Calculated properties

## gas-phase ligand exchange AlH(CH3CH(CH3)O)(CH3) + BH3 → AlH2(CH3CH(CH3)O) + BH2CH3
collision-limit rate theory on ωB97M-V//ωB97X-D3(BJ) results
remark: not checked against measurements; no saddle was found, and the real rate may be far lower; the pair may be trapped as a complex
log10 of an upper limit on the rate constant (cm³ molecule⁻¹ s⁻¹) at 100 °C in the high-pressure limit: -9.2
log10 of an upper limit on the rate constant (cm³ molecule⁻¹ s⁻¹) at 200 °C in the high-pressure limit: -9.2
log10 of an upper limit on the rate constant (cm³ molecule⁻¹ s⁻¹) at 300 °C in the high-pressure limit: -9.1
log10 of an upper limit on the rate constant (cm³ molecule⁻¹ s⁻¹) at 400 °C in the high-pressure limit: -9.1

## gas-phase ligand-exchange reaction TiH3Br + BH3 → TiH4 + BH2Br
collision-limit rate theory on ωB97M-V//ωB97X-D3(BJ) results
remark: not checked against measurements; no saddle was found, and the real rate may be far lower; the pair may be trapped as a complex
log10 of an upper limit on the rate constant (cm³ molecule⁻¹ s⁻¹) at 100 °C in the high-pressure limit: -26.0
log10 of an upper limit on the rate constant (cm³ molecule⁻¹ s⁻¹) at 200 °C in the high-pressure limit: -22.5
log10 of an upper limit on the rate constant (cm³ molecule⁻¹ s⁻¹) at 300 °C in the high-pressure limit: -20.1
log10 of an upper limit on the rate constant (cm³ molecule⁻¹ s⁻¹) at 400 °C in the high-pressure limit: -18.5

## gas-phase conversion of WH3Br2 to WH4Br via protonolysis by H2 with release of HBr
collision-limit rate theory on PW6B95-D3(BJ)//ωB97X-D3(BJ) results
remark: the same calculation in ωB97M-V missed its lab check on rates; no saddle was found, and the real rate may be far lower; strong spin-orbit coupling is left out
log10 of an upper limit on the rate constant (cm³ molecule⁻¹ s⁻¹) at 100 °C in the high-pressure limit: -29.3
log10 of an upper limit on the rate constant (cm³ molecule⁻¹ s⁻¹) at 200 °C in the high-pressure limit: -24.7
log10 of an upper limit on the rate constant (cm³ molecule⁻¹ s⁻¹) at 300 °C in the high-pressure limit: -21.8
log10 of an upper limit on the rate constant (cm³ molecule⁻¹ s⁻¹) at 400 °C in the high-pressure limit: -19.7

## gas-phase Sc(N(CH3)2)3 + HCOOH → Sc(N(CH3)2)2(HCOO) + HN(CH3)2
collision theory for hard spheres 5 Å across results
remark: not checked against measurements; no saddle was found, and the real rate may be far lower
log10 of an upper limit on the rate constant (cm³ molecule⁻¹ s⁻¹) at 100 °C in the high-pressure limit: -9.4
log10 of an upper limit on the rate constant (cm³ molecule⁻¹ s⁻¹) at 200 °C in the high-pressure limit: -9.4
log10 of an upper limit on the rate constant (cm³ molecule⁻¹ s⁻¹) at 300 °C in the high-pressure limit: -9.3
log10 of an upper limit on the rate constant (cm³ molecule⁻¹ s⁻¹) at 400 °C in the high-pressure limit: -9.3

## the gas-phase ligand exchange In(C2H5)2Cl + Zn(C2H5)2 → In(C2H5)3 + Zn(C2H5)Cl
collision-limit rate theory on r2SCAN-D4//ωB97X-D3(BJ) results
remark: not checked against measurements; no saddle was found, and the real rate may be far lower
log10 of an upper limit on the rate constant (cm³ molecule⁻¹ s⁻¹) at 100 °C in the high-pressure limit: -11.9
log10 of an upper limit on the rate constant (cm³ molecule⁻¹ s⁻¹) at 200 °C in the high-pressure limit: -11.6
log10 of an upper limit on the rate constant (cm³ molecule⁻¹ s⁻¹) at 300 °C in the high-pressure limit: -11.3
log10 of an upper limit on the rate constant (cm³ molecule⁻¹ s⁻¹) at 400 °C in the high-pressure limit: -11.2

## protonolysis reaction RhCl(PF3)2 + (CH3)3CNH2 → Rh((CH3)3CNH)(PF3)2 + HCl in the gas phase
collision-limit rate theory on PBE0-D3(BJ)//ωB97X-D3(BJ) results
remark: the same calculation in ωB97M-V missed its lab check on rates; no saddle was found, and the real rate may be far lower; the pair may be trapped as a complex
log10 of an upper limit on the rate constant (cm³ molecule⁻¹ s⁻¹) at 100 °C in the high-pressure limit: -20.4
log10 of an upper limit on the rate constant (cm³ molecule⁻¹ s⁻¹) at 200 °C in the high-pressure limit: -18.5
log10 of an upper limit on the rate constant (cm³ molecule⁻¹ s⁻¹) at 300 °C in the high-pressure limit: -17.2
log10 of an upper limit on the rate constant (cm³ molecule⁻¹ s⁻¹) at 400 °C in the high-pressure limit: -16.3

## gas-phase ligand-exchange reaction TiH2Cl2 + AlH3 → TiH3Cl + AlH2Cl
collision-limit rate theory on PW6B95-D3(BJ)//ωB97X-D3(BJ) results
remark: not checked against measurements; no saddle was found, and the real rate may be far lower; the pair may be trapped as a complex
log10 of an upper limit on the rate constant (cm³ molecule⁻¹ s⁻¹) at 100 °C in the high-pressure limit: -15.4
log10 of an upper limit on the rate constant (cm³ molecule⁻¹ s⁻¹) at 200 °C in the high-pressure limit: -14.0
log10 of an upper limit on the rate constant (cm³ molecule⁻¹ s⁻¹) at 300 °C in the high-pressure limit: -13.0
log10 of an upper limit on the rate constant (cm³ molecule⁻¹ s⁻¹) at 400 °C in the high-pressure limit: -12.4

## gas-phase ligand-exchange reaction RuHCl(CO)3 + BH3 → RuH2(CO)3 + BH2Cl
collision-limit rate theory on r2SCAN-D4//ωB97X-D3(BJ) results
remark: not checked against measurements; no saddle was found, and the real rate may be far lower; the pair may be trapped as a complex
log10 of an upper limit on the rate constant (cm³ molecule⁻¹ s⁻¹) at 100 °C in the high-pressure limit: -9.2
log10 of an upper limit on the rate constant (cm³ molecule⁻¹ s⁻¹) at 200 °C in the high-pressure limit: -9.2
log10 of an upper limit on the rate constant (cm³ molecule⁻¹ s⁻¹) at 300 °C in the high-pressure limit: -9.1
log10 of an upper limit on the rate constant (cm³ molecule⁻¹ s⁻¹) at 400 °C in the high-pressure limit: -9.1

## the gas-phase protolysis MoO(NH2)3Cl + NH3 → MoO(NH2)4 + HCl
collision-limit rate theory on PBE0-D3(BJ)//ωB97X-D3(BJ) results
remark: the same calculation in ωB97M-V missed its lab check on rates; no saddle was found, and the real rate may be far lower
log10 of an upper limit on the rate constant (cm³ molecule⁻¹ s⁻¹) at 100 °C in the high-pressure limit: -23.3
log10 of an upper limit on the rate constant (cm³ molecule⁻¹ s⁻¹) at 200 °C in the high-pressure limit: -20.3
log10 of an upper limit on the rate constant (cm³ molecule⁻¹ s⁻¹) at 300 °C in the high-pressure limit: -18.3
log10 of an upper limit on the rate constant (cm³ molecule⁻¹ s⁻¹) at 400 °C in the high-pressure limit: -16.9

## the gas-phase protolysis Sc(OH)2Br + H2O → Sc(OH)3 + HBr
collision-limit rate theory on CCSD(T)//ωB97X-D3(BJ) results
remark: the same calculation in ωB97M-V missed its lab check on rates; no saddle was found, and the real rate may be far lower; a structure keeps a stray imaginary mode
log10 of an upper limit on the rate constant (cm³ molecule⁻¹ s⁻¹) at 100 °C in the high-pressure limit: -16.7
log10 of an upper limit on the rate constant (cm³ molecule⁻¹ s⁻¹) at 200 °C in the high-pressure limit: -15.2
log10 of an upper limit on the rate constant (cm³ molecule⁻¹ s⁻¹) at 300 °C in the high-pressure limit: -14.1
log10 of an upper limit on the rate constant (cm³ molecule⁻¹ s⁻¹) at 400 °C in the high-pressure limit: -13.4

## protonolysis reaction InCl3 + (CH3)3CNH2 → In((CH3)3CNH)Cl2 + HCl in the gas phase
collision-limit rate theory on ωB97M-V//ωB97X-D3(BJ) results
remark: this method missed its lab check on rates; no saddle was found, and the real rate may be far lower; the pair may be trapped as a complex
log10 of an upper limit on the rate constant (cm³ molecule⁻¹ s⁻¹) at 100 °C in the high-pressure limit: -21.6
log10 of an upper limit on the rate constant (cm³ molecule⁻¹ s⁻¹) at 200 °C in the high-pressure limit: -19.2
log10 of an upper limit on the rate constant (cm³ molecule⁻¹ s⁻¹) at 300 °C in the high-pressure limit: -17.7
log10 of an upper limit on the rate constant (cm³ molecule⁻¹ s⁻¹) at 400 °C in the high-pressure limit: -16.6

## gas-phase conversion of YCl3 to Y(CH3O)Cl2 via protonolysis by CH3OH with release of HCl
collision-limit rate theory on r2SCAN-D4//ωB97X-D3(BJ) results
remark: the same calculation in ωB97M-V missed its lab check on rates; no saddle was found, and the real rate may be far lower; the pair may be trapped as a complex
log10 of an upper limit on the rate constant (cm³ molecule⁻¹ s⁻¹) at 100 °C in the high-pressure limit: -13.6
log10 of an upper limit on the rate constant (cm³ molecule⁻¹ s⁻¹) at 200 °C in the high-pressure limit: -12.7
log10 of an upper limit on the rate constant (cm³ molecule⁻¹ s⁻¹) at 300 °C in the high-pressure limit: -12.1
log10 of an upper limit on the rate constant (cm³ molecule⁻¹ s⁻¹) at 400 °C in the high-pressure limit: -11.7

## gas-phase conversion of HfHF3 to HfH2F2 via protonolysis by H2 with release of HF
collision-limit rate theory on PBE0-D3(BJ)//ωB97X-D3(BJ) results
remark: the same calculation in ωB97M-V missed its lab check on rates; no saddle was found, and the real rate may be far lower
log10 of an upper limit on the rate constant (cm³ molecule⁻¹ s⁻¹) at 100 °C in the high-pressure limit: -38.0
log10 of an upper limit on the rate constant (cm³ molecule⁻¹ s⁻¹) at 200 °C in the high-pressure limit: -31.7
log10 of an upper limit on the rate constant (cm³ molecule⁻¹ s⁻¹) at 300 °C in the high-pressure limit: -27.5
log10 of an upper limit on the rate constant (cm³ molecule⁻¹ s⁻¹) at 400 °C in the high-pressure limit: -24.6

## gas-phase ligand exchange Ni(CH2CHCH2)Cp + Al(N(CH3)2)3 → Ni(N(CH3)2)Cp + Al(CH2CHCH2)(N(CH3)2)2
collision-limit rate theory on ωB97M-V//ωB97X-D3(BJ) results
remark: not checked against measurements; no saddle was found, and the real rate may be far lower; one step's saddle wasn't found in DFT; needs a change of spin, so may be far slower
log₁₀ k_∞ at 100 °C (upper limit, singlet PES, k_∞ in cm³ molec⁻¹ s⁻¹): -23.0
log₁₀ k_∞ at 200 °C (upper limit, singlet PES, k_∞ in cm³ molec⁻¹ s⁻¹): -19.6
log₁₀ k_∞ at 300 °C (upper limit, singlet PES, k_∞ in cm³ molec⁻¹ s⁻¹): -17.4
log₁₀ k_∞ at 400 °C (upper limit, singlet PES, k_∞ in cm³ molec⁻¹ s⁻¹): -15.9

## gas-phase ligand-exchange reaction TaH2I3 + BH3 → TaH3I2 + BH2I
collision-limit rate theory on CCSD(T)//ωB97X-D3(BJ) results
remark: not checked against measurements; no saddle was found, and the real rate may be far lower; the pair may be trapped as a complex
log10 of an upper limit on the rate constant (cm³ molecule⁻¹ s⁻¹) at 100 °C in the high-pressure limit: -19.0
log10 of an upper limit on the rate constant (cm³ molecule⁻¹ s⁻¹) at 200 °C in the high-pressure limit: -16.5
log10 of an upper limit on the rate constant (cm³ molecule⁻¹ s⁻¹) at 300 °C in the high-pressure limit: -14.8
log10 of an upper limit on the rate constant (cm³ molecule⁻¹ s⁻¹) at 400 °C in the high-pressure limit: -13.7

## gas-phase ligand-exchange reaction WH3Cl3 + BH3 → WH4Cl2 + BH2Cl
collision-limit rate theory on r2SCAN-D4//ωB97X-D3(BJ) results
remark: not checked against measurements; no saddle was found, and the real rate may be far lower; the path was sought to a higher form of the product, so it may be slower
log10 of an upper limit on the rate constant (cm³ molecule⁻¹ s⁻¹) at 100 °C in the high-pressure limit: -9.9
log10 of an upper limit on the rate constant (cm³ molecule⁻¹ s⁻¹) at 200 °C in the high-pressure limit: -9.6
log10 of an upper limit on the rate constant (cm³ molecule⁻¹ s⁻¹) at 300 °C in the high-pressure limit: -9.4
log10 of an upper limit on the rate constant (cm³ molecule⁻¹ s⁻¹) at 400 °C in the high-pressure limit: -9.3